Simulation summary

We ran r2SCAN+rVV10 on a single Al adatom at an A step (with a square microfacet), with Ti in every second site of its edge, of Al(111) (remark: probably depends on the cell's size; the slab's magnetism may be an artefact; the added element's arrangement is assumed) and found that its E(step foot) − E(terrace) is -1.042 eV.

When a single Ir adatom at a B step (with a triangular microfacet) of Pt(111) is calculated with r2SCAN+rVV10 (remark: functionals disagree on its spin; the slab's magnetism may be an artefact), the E(step foot) − E(terrace) is -1.171 eV.

We ran r2SCAN+rVV10 on a single aluminum adatom at an A-type step, with its square microfacet, on Au(111) (remark: the adatom is metastable, as it's lower once it enters or rearranges the surface) and found that its E(step foot) − E(terrace) is -0.970 eV.

When a single iron adatom at an A-type step, with its square microfacet, on Pd(111) is calculated with r2SCAN+rVV10 (remark: the adatom is metastable, as it's lower once it enters or rearranges the surface; the slab's magnetism may be an artefact), the E(step foot) − E(terrace) is -1.013 eV.

We ran r2SCAN+rVV10 on a single In adatom at a B step (with a triangular microfacet) of Ir(111) (remark: the program warned about an electronic state) and found that its E(step foot) − E(terrace) is -0.867 eV.

When a single nickel adatom at an A-type step, with its square microfacet, on Hf(0001) is calculated with PBEsol, the E(step foot) − E(terrace) is -0.640 eV.

We ran RPBE on a single Sn adatom at a triangular-microfacet step edge (B step) on the (111) face of Cu and found that its E(step foot) − E(terrace) is -0.564 eV.

We ran r2SCAN+rVV10 on a stepped Nb(110) surface with a single Zn adatom at a close-packed step (remark: the program warned about an electronic state; the slab's magnetism may be an artefact) and found that its E(step foot) − E(terrace) is -0.634 eV.